crystal, symmetry, case, functional, remark, result
monolayer of NbOI2-structured NbOClI with its Cl above and its I below, -, relaxed from a polar start, DFT (PBEsol), not checked against measurements, lattice constant along the metal-oxygen chain axis 3.862 Å; lattice constant along the halogen-bridged axis 7.110 Å; thickness between its outer atomic planes 4.20 Å; metal dimerization (long minus short metal-metal distance across the halogen bridges) 1.056 Å; in-plane 2D polarization 101 pC/m; electrostatic potential step (vacuum above minus below) -1.001 V
"Si-substituted bare GaN(10-10) (single Si, nearest same-type top-layer site not bonded to the reaction site)", -, "reaction NH3(g) → NH2* + H* (dissociative adsorption; NH2 goes to the Ga atom and H to the N atom) at two bonded surface atoms (bare Ga and bare N), 1.32 nm² surface cell", rev-vdW-DF2//r²SCAN+rVV10, not checked against measurements; the adsorbed state is at another site, adsorption energy before reaction (negative if bound) -1.88 eV
cubic HfN, Fm-3m, "Zr-on-Hf substitution, chemical-potential range limited by precipitation of the pure elements or by vacancies forming spontaneously, without other compounds as competing phases", optB86b-vdW on r²SCAN geometries, not checked against measurements, "solution energy (Hf-rich, Zr from bulk Zr) -0.50 eV; solution energy (N-rich, Zr from bulk Zr) -2.16 eV"
ferroelectric Pca2_1 ZrO2(001) film sandwiched between Ti-terminated TiN(111) electrodes under short-circuit conditions, -, "8 cation planes thick, rock-salt TiN strained to fit the film, abrupt single-domain model, polarization counted from cubic fluorite, with 1/2 O removed and 1/2 N added for each outermost cation at its top interface, polarized toward the top interface, planes counted from the interface that the polarization points away from", r²SCAN+rVV10, not checked against measurements, density of states at the Fermi level in cation plane 7 0.16 per eV per cation; density of states at the Fermi level in cation plane 8 0.30 per eV per cation
amorphous In-Ga-Zn oxide (In:Ga:Zn = 2:1:3), -, "Zn atom (bonded to 4 O; 2.31 Å from the defect) at an O vacancy holding two H (charge +2; as one H on metal and a hydroxyl; the missing O was bonded to 4 In; nearest metals In at 2.2 Å, In at 2.2 Å, In at 2.5 Å, Zn at 3.0 Å and In at 3.1 Å)", r2SCAN meta-GGA, such values missed their lab check; a learned potential made the glass; includes a lasting rearrangement of the glass, quadrupole coupling C_Q of ⁶⁷Zn 24.0 MHz; field-gradient asymmetry η 0.52
4H-SiC, P63mc, "pair made of the C self-interstitial and an Al-on-Si substitution, 4H polytype, charge -1, on the Si site with 4 C at 1.88 to 1.89 Å and the C site with 4 Si at 1.88 to 1.90 Å, atom: C with 1 C at 1.34 Å, 2 Si at 1.78 to 1.87 Å and 1 Al at 2.12 Å, part of the defect", PBEsol ΔSCF on r²SCAN geometries, such values missed their lab check, core-level C 1s binding-energy shift (relative to the mean over C's sites in the perfect crystal) -0.51 eV
the reaction HCOOH* + O* → HCOO* + OH* on Mo(110) precovered with 6.2 O per nm², -, 1.12 nm² cell, harmonic transition-state theory on optB88-vdW//rev-vdW-DF2, "the same calculation in rev-vdW-DF2 missed its lab check on clean surfaces' barriers; the layer rearranges into a higher form than its reference, and a lower one may exist", "log10 of the forward rate constant in s⁻¹ (200 °C, per site at unit coverages) 11.4; log10 of the forward rate constant in s⁻¹ (300 °C, per site at unit coverages) 11.6; log10 of the forward rate constant in s⁻¹ (400 °C, per site at unit coverages) 11.8"
"missing O atom with F added, near the boundary of amorphous HfO2 on amorphous Al2O3", -, "within non-crystalline Al2O3, 5.0 Å from interface no. 1", r2SCAN meta-GGA, one site in one model; includes a wider rearrangement of the stack; an unsure charge correction; not checked against measurements, binding energy (positive if bound) relative to a free F atom (charge +1 before and after) 7.14 eV